[PET-OMat-S (machine-learned potential)] tetragonal Ag2RhCu (P4mm) (remark: without LO-TO splitting): highest Γ-point phonon frequency = 216 cm-1
[GGA-PBEsol] tetragonal AgInCl4 (I-4), at 3 gigapascals (remark: without LO-TO splitting): highest Γ-point phonon frequency = 321 cm-1